carbon, freestanding sheet, +2.4% in-plane uniaxial strain perpendicular to the shortest lattice vector
functional: PBEsol
lowest optical phonon at the zone centre (negative if imaginary): 875.6 cm⁻¹

LaYAl2O6 (space group R32, #155), (0001) biaxial strain, ε∥ = +2.4%, ε⊥ = 0
functional: PBEsol
mean distance to the nearest neighbour: 2.017 Å
shortest distance from La to its first shell of neighbours: 2.417 Å
longest distance from La to its first shell of neighbours: 2.417 Å